Simulation summary

We ran rev-vdW-DF2 on O-precovered Mo(110) (10.7 O per nm²) with adsorbed (CH3)3CNH2 (lateral cell area: 1.12 nm²) (remark: the layer has a lower arrangement that the search missed) and found that its minimum bond length from adsorbed-species nitrogen to surface molybdenum is 2.35 angstrom, its longest C-C bond length in the adsorbate is 1.54 angstrom and its C–N bond length in the adsorbate is 1.52 angstrom.